Simulation summary

* LaYCu2Ga2 (P-3m1): r²SCAN bulk modulus B0 80 GPa
* La2YPt2 (P4/mbm): r²SCAN abs. cross section per particle volume (small sphere in water, 400–700 nm) 20 μm²/μm³, abs. cross section per particle volume (small sphere in water, 700–1350 nm) 5.2 μm²/μm³